DFT results

SCAN+rVV10 predicts that Cu2MgSiSSe3 (space group Cm) has a formation enthalpy of -0.67 eV per atom.